DD-PBE0 on HSE06 geometries predicts that the Ca_Hf-S_O associate in baddeleyite-type hafnium(IV) oxide (charge -1, spin 1/2, on the O site with 3 Hf at a mean 2.08 Å, about C1 symmetry, nucleus: O with 3 Hf at 2.08 to 2.15 Å, 2.57 Å from the atom with the most spin) (remark: this charge is never the stable one; the sign means little, as η is near 1) has a C_Q(¹⁷O) of -1.36 MHz.
rev-vdW-DF2 gives the reaction CH3C(CH)NCHCH* → CH3CCH* + CHCHN* on Ni/Si-terminated NiSi(010) (axes b < a < c) (remark: not checked against measurements) a ΔE_r (each adsorbed species calculated separately) of -0.16 eV.
rev-vdW-DF2 predicts that bond cleavage in SiH(CH₃)₃* to yield Si(CH₃)₃* and H* on Ir(111) with an acetylacetonate adlayer of 3.1 ligands nm⁻² (1.61 nm² cell, acac: acetylacetonate) (remark: this method missed its lab check on clean surfaces' barriers; the layer has a lower arrangement that the search missed; the barrier may be too high, as the path starts above the reactants' lowest state; the layer rearranges into a higher form than its reference, and a lower one may exist; the search may have missed a lower arrangement of the layer; the clean surface's value is doubtful; the clean surface's cell may differ in width) has a change in transition-state energy from the clean surface, with both energies relative to the gas of 0.99 eV.
HSE06 on r2SCAN+rVV10 geometries gives rocksalt-structured Al₀.₆₇Sc₀.₃₃N with 8.33% of its cation sites taken by Zn and 8.33% by Si (fully relaxed Al₂₄Sc₁₆Si₄Zn₄N₄₈ supercell, one special quasi-random structure) (remark: this method missed its lab check) a theoretical electronic band gap (counting any defect levels) of 2.00 eV.
DD-RSH-CAM predicts that the point defect Ru_In in Al₃InP₄ in P4̄3m, cubic (alloy with an ordered atomic arrangement) has a full width at half maximum of the emission band at room temperature for electron capture at charge +1 of 0.29 eV.
CCSD(T)//ωB97X-D3(BJ) predicts that gaseous GaCl2(NEtMe) (name: dichloro(ethylmethylamido)gallium) (remark: not checked against measurements) has an AIE of 8.38 eV, an adiabatic electron affinity (AEA) of 1.12 eV and a negative-ion vertical detachment energy of 2.25 eV.
DD-PBE0 on HSE06 geometries gives the Bi_Ge-C_Ge associate in diamond-cubic germanium (at the measured lattice, charge 0, spin 1/2, about C3v symmetry, nucleus: Ge with 4 Ge at 2.43 to 2.45 Å, 6.61 Å from the atom with the most spin, mean of 3 alike) a spin-up minus spin-down electron count in the atom's Voronoi cell of 0.016 electrons.
r2SCAN meta-GGA predicts that a Ga atom (bonded to 4 O; 3.55 Å from the defect) at an O vacancy with one H 2.1 Å away (charge -1; as H on metal; the missing O was bonded to 1 Ga and 3 Zn; the metals nearest to the vacant site are Ga at 1.7 Å, Zn at 1.8 Å, Zn at 2.0 Å, Zn at 2.6 Å and Zn at 2.7 Å) in melt-quenched amorphous InGaZnO₄ (quench rate 270 K/ps) (remark: such values missed their lab check; a learned potential made the glass; it may ionize in a larger cell; metals trap two of the electrons, and in HSE06 such forms are almost never as stable as charge +1; includes a lasting rearrangement of the glass; the sign means little, as η is near 1) has a ⁷¹Ga quadrupole coupling constant (C_Q) of -12.8 MHz and an asymmetry η_Q of the quadrupole coupling tensor of 0.98.
DFT (PBEsol) gives the band of the O-H stretch of weakly hydrogen-bonded OH bonded to Si (one mode per cell) at the reacting site before the step O-HfBr3* + H2S → O-HfBr2(SH)* + HBr (earlier: HfBr4 binds at O-H and loses Br as HBr) on alpha-cristobalite SiO₂ (101) surface carrying 4.9 × 10¹⁴ single silanols/cm² (lateral cell size 1.6 nm²) (remark: not checked against measurements) an infrared intensity per cell for polarization perpendicular to the surface of 150 km/mol.
r2SCAN on HSE06 geometries predicts that the Y_Al-Y_Al associate in wurtzite aluminium nitride (charge -1, spin 1/2, about Cs symmetry, nucleus: Al with 4 N at 1.79 to 1.92 Å, 3.28 Å from the atom with the most spin) (remark: the sign means little, as η is near 1) has a ²⁷Al quadrupolar coupling constant of 4.53 MHz.
r2SCAN meta-GGA predicts that a Zn atom (bonded to 4 O; 3.43 Å from the defect) at interstitial H (charge -1; as H on metal; nearest metals Zn at 1.7 Å, In at 1.9 Å, Zn at 2.9 Å, Zn at 3.3 Å and Zn at 3.4 Å) in amorphous In-Zn-O with In:Zn = 1:1 (remark: such values missed their lab check; a learned potential made the glass; usually not the lowest form at this charge; includes a lasting rearrangement of the glass) has a zinc-67 quadrupolar coupling C_Q of -26.8 MHz and an asymmetry η_Q of the quadrupole coupling tensor of 0.47.
DD-PBE0 + transition-state theory with r2SCAN prefactors gives an O vacancy holding one H in amorphous In-Ga oxide (In:Ga = 1:5) (mean over sites) (remark: a learned potential made the glass; not checked against measurements) a log10 of the rate in Hz at 250 °C for the lowest-barrier hop that takes H off a metal and into a hydroxyl, charge +1 of 0.7.
DFT (PBEsol) gives polar orthorhombic (Pca21) Hf0.5Zr0.5O2 with Sr on 6.25% of the cation sites and Ta on 12.5% of the cation sites (stress-free, one quasi-random Hf13Zr13Ta4Sr2O64 cell, single domain, axis 1 the long one and 3 along the polarization as counted from fluorite) (remark: not checked against measurements) an elastic constant C44 of 76 GPa, an elastic constant C55 of 71 GPa and an elastic constant C66 of 105 GPa.
r2SCAN meta-GGA gives Sb on Se's site in MgZn3Se4 in P-43m (an ordered alloy) (remark: this charge state isn't settled) a d_min(Sb–Zn), q = +1 of 2.60 Å and an off-center displacement of Sb (charge state +1) of 0.12 Å.
r2SCAN meta-GGA predicts that polar Pca2₁ Hf₀.₅Zr₀.₅O₂ containing Tb on 6.25% of cation sites together with compensating O-site vacancies on 1.56% of O sites (zero stress, single Hf₁₅Zr₁₅Tb₂O₆₃ SQS cell, homogeneous polarization switching with polar and spacer layers interchanged) (remark: not checked against measurements) has a barrier height for polarization switching of 47.9 meV per formula unit, an energy of the polarization-reversed state with respect to the starting state, for a fixed dopant arrangement of 16.9 meV per formula unit and a P_s = ΔP/2 along the c axis of 46.4 μC/cm2.
r2SCAN molecular dynamics gives one impact of a neutral 25 eV Ar atom on Si(111), with one Cl on each top Si atom (incident along the normal, on a line that passes 1.72 Å from Cl 2.1 Å above the top and 1.72 Å from Si at the top, slab at 0 K) (remark: one trajectory, not a mean) a kinetic energy of all atoms neither sputtered nor reflected at the end of the run (702 fs) of 5.22 eV, a net potential energy gained by the end of the 702 fs simulation of 5.08 eV and a dissipated energy E_diss from damping that mimics the surrounding solid (end of run, 702 fs) of 11.96 eV.
PBE0-D3(BJ)/SMD//B3LYP-D4 with no outer waters gives the aqueous conversion of [Sn(C2H8NO)2(OH)2]²⁺ (distorted seesaw, singlet, ligand bound by 2 alcohol OH, protonated at amine N ×2 and coordinated alcohol O ×2) to [Sn(C2H7NO)2]²⁺ (seesaw, singlet, ligand bound by 2 alcohol OH and 2 amine N, protonated at coordinated alcohol O ×2) (balanced by liquid water; ligand, in any protonation state: ethanolamine) (remark: not checked against measurements) a ΔG°(25 °C) of -6.6 kJ mol⁻¹.
PBEsol on HSE06 geometries gives the point defect Agᵢ in 4H-carborundum (4H polytype, charge 0, spin 1/2, about Cs symmetry, nucleus: C with 4 Si at 1.88 to 1.90 Å, 2.88 Å from the atom with the most spin, mean of 2 alike) (remark: this charge is never the stable one) an A_iso(¹³C) of 12.5 MHz, a dipolar part of the ¹³C hyperfine interaction, (A∥ − A_iso)/2 of 2.75 MHz and a spin-up minus spin-down electron count in the atom's Voronoi cell of 0.034 electrons.
DD-PBE0 on HSE06 geometries gives the Ca_Al-Hf_Al associate in sapphire (aluminum(III) oxide) (charge +1, spin 1/2, about C1 symmetry, nucleus: Hf with 6 O at 2.00 to 2.07 Å, part of the defect, 5.35 Å from the atom with the most spin) (remark: the isotropic part lacks core polarization) an isotropic hyperfine coupling constant of ¹⁷⁷Hf of -0.12 MHz and a dipolar ¹⁷⁷Hf hyperfine coupling constant T (A∥ = a_iso + 2T) of 0.03 MHz.
PBEsol + Kubo-Greenwood gives Ru₆₀Ta₁₅N₂₅ (amorphous) (melt-quench model, fixed atomic positions) (remark: the same calculation in r2SCAN missed its lab check on glasses; its elements have begun to separate, so it may depend on the cell's size; a learned potential made the glass) a zero-temperature resistivity of 148 micro-ohm cm.
r2SCAN+rVV10 gives the reaction Bi(CH3)3(g) → Bi(CH3)2* + CH3* (dissociative adsorption; Bi(CH3)2 goes to the As atom and CH3 to the Ga atom) at two bonded surface atoms (bare Ga and bare As) on clean GaAs(110) (1.35 nm² cell) (remark: not checked against measurements) an adsorption energy prior to reaction, negative for binding of -0.91 eV and an overall reaction energy, from the separated reactants to the product of -1.60 eV.
r2SCAN+rVV10 predicts that Zr(NEtMe)4 adsorbed on W(110), with half a layer of O in threefold hollows (2×1) (molecularly adsorbed at 0.59 per nm²) (remark: at best metastable, as a reacted form is lower in r2SCAN+rVV10) has a shortest N-W bond length between adsorbate and surface of 2.29 Å, a shortest Zr-O bond length between adsorbate and surface of 2.30 Å, a largest Zr-N bond length change upon adsorption of 0.256 Å, a largest C-N bond length change upon adsorption of 0.043 Å and a largest C-H bond length change upon adsorption of 0.017 Å.
harmonic transition-state theory on rev-vdW-DF2 predicts that the elementary step BH₂OC(CH₃)(CHC(CH₃)(O))(ads) → acac(ads) + BH₂(ads) on the Rh(100) surface (acac: acetylacetonate) (remark: this method missed its lab check on barriers; further bonds break past the saddle) has a log10 of the site-normalized backward rate constant in s⁻¹ at unit coverages, 300 °C of 0.8 and a log10 of the reactive sticking probability at 300 °C of 0.0.
DD-r2SCAN gives the N_O-Y_Zr associate in HfZrO₄ (hafnium zirconate) in Pc, monoclinic (alloy with ordered site occupancies, energetically preferred defect structure taken separately for each charge) (remark: not checked against measurements) a charge-state +2 relaxation volume, Fermi level pinned to the valence band edge of 11.4 Å³, a relaxation volume ΔV_rel of the +2 charge state, Fermi energy at the conduction band edge of 15.7 Å³, a gradient of formation energy against tensile biaxial strain, (001) plane, charge +2, p-type limit (E_F at VBM) of -246 meV/% and a ∂E_form/∂ε for [100] uniaxial loading with free lateral relaxation, tensile strain positive, charge +2, Fermi energy at the VBM of -45 meV/%.
r2SCAN molecular dynamics predicts that the recoil ejection of AlCl from the surface of pristine Al(100) after an uptake of 6.3 Cl atoms nm⁻² (kick along the outward normal to the group fragment of 1 Al and 1 Cl as a whole with ligands that it shared with its neighbours, which has 7 Al-Al and 1 Cl-Al bonds to the surface and whose Al lies 5.03 Å below the highest atom, 1.27 nm² cell at 0 K, one trajectory after a recoil of 4.885 eV) has a force pulling the fragment of 1 Al and 1 Cl back (at 141.13 fs) of 0.39 eV/Å, a force pulling the fragment of 1 Al and 1 Cl back (at 176.19 fs) of 0.28 eV/Å, a force pulling the fragment of 1 Al and 1 Cl back (at 213.66 fs) of 0.23 eV/Å, a force pulling the fragment of 1 Al and 1 Cl back (at 261.85 fs) of 0.12 eV/Å and a force pulling the fragment of 1 Al and 1 Cl back (at 312.49 fs) of 0.00 eV/Å.
RPBE//r2SCAN+rVV10 predicts that the removal of one surface atom as H2O(g) on initially bare tetragonal SrTiO3(001), TiO2-ended, after adsorbing 9.9 HCl per nm² (1.21 nm² cell) (remark: not checked against measurements; a rebuilt layer, which a real surface needn't reach; an upper bound) has a lowest-energy removal cost among the sites examined, any ligands taken off the surface of 1.05 eV.
LAK on r2SCAN geometries predicts that an O atom (bonded to 3 In at 2.08 to 2.13 Å) in amorphous In-Ga-Zn oxide (In:Ga:Zn = 4:1:1) (defect-free, quenched sample 5) (remark: such values missed their lab check; a learned potential made the glass) has a ¹⁷O NMR quadrupolar coupling parameter C_Q of 4.04 MHz.
ωB97M-V//ωB97X-D3(BJ) gives the gas-phase reaction Si(CH3)2(N(CH3)2)2 + Si(OH)3(Si(OH)3) → Si(CH3)2(N(CH3)2)(Si(OH)3) + Si(OH)3(N(CH3)2) (second reactant: a molecular model of an oxygen vacancy, which is an Si-Si bond; surface modeled: silica) (remark: not checked against measurements) an enthalpy of reaction at 298 K of -6.7 kJ mol⁻¹, a ΔG_rxn (100 °C, 1 bar) of -10.9 kJ mol⁻¹, a ΔG_rxn (200 °C, 1 bar) of -12.1 kJ mol⁻¹, a ΔG_rxn (300 °C, 1 bar) of -13.3 kJ mol⁻¹ and a ΔG_rxn (400 °C, 1 bar) of -14.6 kJ mol⁻¹.
DFT (PBEsol) predicts that P substituting for Ti at the (101) twin boundary in C54 TiSi2 (one solute atom per 0.80 nm², with a the shortest axis and c the longest) (remark: not checked against measurements) has a minimum segregation energy over all sites, relative to a substitutional site in bulk TiSi₂ (negative if bound) of -0.54 eV.
rev-vdW-DF2 on r2SCAN+rVV10 geometries gives Hf/1H-WSe₂ free-standing monolayer with a four-Se vacancy cluster made of two adjacent empty columns (one Hf atom) (remark: not checked against measurements; leaving the opening costs more; at its deepest site the atom has taken the place of one W, which it pushed off) an E_b for penetration through the sheet, from the most stable site of 1.39 eV.
r2SCAN+rVV10 predicts that an MFM capacitor at V = 0 (film: Pca21 Hf₀.₅Zr₀.₅O₂ (001), both electrodes: TiN (111) with Ti termination) (8 cation planes thick, ordered alloy, rock-salt TiN strained to fit the film, abrupt single-domain model, polarization counted from cubic fluorite, with Hf in place of all the outermost cations at its top interface, polarized toward the top interface, at the interface that the polarization points toward) (remark: not checked against measurements) has an interfacial O–Ti contact density (O in the film, Ti in the electrode) of 10.1 per nm², a shortest contact distance between film O and electrode Ti atoms of 1.96 Å, a mean contact distance between the film's oxygen and the electrode's titanium atoms of 2.05 Å, an interfacial Hf–Ti contact density (Hf in the film, Ti in the electrode) of 30.3 per nm², a shortest contact distance between film Hf and electrode Ti atoms of 2.82 Å and a mean contact distance between the film's hafnium and the electrode's titanium atoms of 3.39 Å.
rev-vdW-DF2 gives the transition state for diffusion of O into the Si/Ti-terminated Ti5Si3(0001) surface (2.1 O atoms/nm², between its most stable site up to 2.15 Å deep and that 2.15 to 4.3 Å deep) a largest shift in a host atom's position of 0.66 Å and a host strain energy E_strain of 1.00 eV.